Simulation summary

r²SCAN ΔSCF on r²SCAN+rVV10 geometries predicts that a surface Ru atom (bonded to 9 Ru, and to C of the adsorbate; 1.1 Å below the adsorbate-free surface's top heavy atom) beside reacted CF2 (split into CF (on Ru) and F (on Ru)) on Ru(0001) with one hcp-bound O atom per four top-layer Ru atoms (2×2 periodicity) (0.99 nm⁻² coverage) (remark: its lab check passed, but had no case like this; other products may be lower) has a Ru 3d5/2 binding energy (referenced to the Fermi level, calibrated to one measured line) of 279.62 eV, a ΔEB(Ru 3d5/2) relative to the substrate line of -0.38 eV, an initial-state contribution to the Ru 3d5/2 core-level shift relative to the substrate peak of -0.33 eV and a final-state contribution to the Ru 3d5/2 core-level shift relative to the substrate peak of -0.05 eV.